According to r²SCAN molecular dynamics, the recoil ejection of Al from the surface of bare NiAl(110) (kick along the outward normal to the Al atom, which has 6 Al-Ni and 4 Al-Al bonds to the surface and is outermost, 0.92 nm² cell at 0 K, one trajectory after a recoil of 6.623 eV) has a restoring force on Al at 72.89 fs of 0.87 eV/Å and a restoring force on Al at 87.97 fs of 0.63 eV/Å.